First-principles data

r2SCAN with a full core hole gives an O atom (of a hydroxyl; neighbours Zn at 2.05 Å (which has 4 O), Zn at 2.09 Å (5 O), In at 2.28 Å (6 O); H at 0.971 Å; 0.97 Å from the defect) at interstitial H (charge +1; as a hydroxyl; nearest metals Zn at 2.3 Å, Zn at 2.3 Å, Zn at 2.5 Å, In at 2.6 Å and Ga at 2.9 Å) in InGaZnO4 in the amorphous state (broadening of 1 eV, energy axis shifted so the ZnO peak matches experiment) (remark: such values missed their lab check; a learned potential made the glass) a photon energy at which the O K-edge absorption cross section first reaches 0.25 Mb of 533.69 eV, a spectral centroid Ec of the oxygen K-edge absorption in the range 528 to 548 eV of 539.08 eV, an O K-edge XAS peak position (1st of 2 peaks) of 536.1 eV and an energy of the 2nd of 2 peaks in the O K-edge XANES of 543.6 eV.
r2SCAN with a full core hole predicts that an O atom (neighbours Ga at 1.85 Å (which has 4 O), In at 2.04 Å (5 O), In at 2.22 Å (5 O); 2.87 Å from the defect) at an O vacancy (charge +2; the missing O was bonded to 3 In; nearest metals In at 2.3 Å, In at 2.5 Å, In at 3.0 Å, In at 3.2 Å and In at 3.5 Å) in amorphous In-Ga-Zn oxide (In:Ga:Zn = 10:1:1) (1 eV broadening, energy scale calibrated to ZnO's measured peak) (remark: such values missed their lab check; a learned potential made the glass) has a photon energy at which the O K-edge absorption cross section first reaches 0.25 Mb of 531.33 eV, a spectral centroid Ec of the oxygen K-edge absorption in the range 528 to 548 eV of 538.35 eV, an O K-edge XAS peak position (1st of 3 peaks) of 532.8 eV, an energy of the 2nd of 3 peaks in the O K-edge XANES of 534.2 eV and an E_peak (O K-edge absorption, peak 3 of 3) of 538.1 eV.
r2SCAN with a full core hole gives an O atom (neighbours In at 2.14 Å (which has 6 O), In at 2.18 Å (5 O), In at 2.18 Å (6 O), In at 2.21 Å (5 O)) in amorphous oxide with a metal composition of In:Ga:Zn = 3:1:1 (pristine, quenched model 1, 1 eV broadening, energies calibrated against the measured ZnO peak) (remark: such values missed their lab check; a learned potential made the glass) a photon energy at which the O K-edge absorption cross section first reaches 0.25 Mb of 531.65 eV, a spectral centroid Ec of the oxygen K-edge absorption in the range 528 to 548 eV of 538.45 eV, an O K-edge XAS peak position (1st of 3 peaks) of 533.2 eV, an energy of the 2nd of 3 peaks in the O K-edge XANES of 538.9 eV and an E_peak (O K-edge absorption, peak 3 of 3) of 545.8 eV.
LAK with a full core hole on r2SCAN geometries predicts that an O atom (neighbours Ga at 1.83 Å (which has 4 O), Zn at 1.99 Å (4 O), Zn at 2.08 Å (5 O), Ga at 2.21 Å (5 O)) in amorphous oxide with a metal composition of In:Ga:Zn = 1:3:6 (pristine, quenched model 2, 1 eV broadening, energies calibrated against the measured ZnO peak) (remark: such values missed their lab check; a learned potential made the glass) has a photon energy at which the O K-edge absorption cross section first reaches 0.25 Mb of 532.48 eV, a spectral centroid Ec of the oxygen K-edge absorption in the range 528 to 548 eV of 538.47 eV, an O K-edge XAS peak position (1st of 3 peaks) of 534.8 eV, an energy of the 2nd of 3 peaks in the O K-edge XANES of 541.0 eV and an E_peak (O K-edge absorption, peak 3 of 3) of 543.8 eV.
r2SCAN with a full core hole predicts that an O atom (neighbours Ga at 1.83 Å (which has 4 O), Ga at 1.84 Å (4 O), In at 2.21 Å (6 O)) in amorphous oxide with a metal composition of In:Ga:Zn = 1:1:2 (pristine, quenched model 1, 1 eV broadening, energies calibrated against the measured ZnO peak) (remark: such values missed their lab check; a learned potential made the glass) has a photon energy at which the O K-edge absorption cross section first reaches 0.25 Mb of 532.49 eV, a spectral centroid Ec of the oxygen K-edge absorption in the range 528 to 548 eV of 538.54 eV, an O K-edge XAS peak position (1st of 2 peaks) of 535.4 eV and an energy of the 2nd of 2 peaks in the O K-edge XANES of 539.7 eV.